Computed values

Compound	Symmetry	Theory	Remark	Net moment [μB/atom]
cubic AlB₆	Pm3̄m	PBE	-	0.00
SrBiRuO6	P-31m	r2SCAN	-	0.33
trigonal NaMn₂As₂	P3̄m1	r2SCAN	-	0.00
rhombohedral Sr₃Tm₂O₆	R3	r2SCAN	4f moments left out	0.00
hexagonal SrCdSbH	P6₃mc	r2SCAN	-	0.00
Gd3AlO6	Cmc21	r2SCAN	the magnetic order is undecided	0.00
cubic KFe(CO₃)₂	Pa3̄	r2SCAN	-	0.00
tetragonal HfMo₂Te₂O₁₂	P4̄2₁c	r2SCAN	-	0.00
monoclinic AgY₂MnO₆	P2₁/c	PBE	-	0.20
cryolite-type Na3DyCl6	P21/c	PBE	4f moments left out	0.00
tetragonal Ti₃Re₄Ni₂	I4/mmm	r2SCAN	-	0.00
orthorhombic Cs₃Ag₃P₂	Cmcm	r2SCAN	-	0.00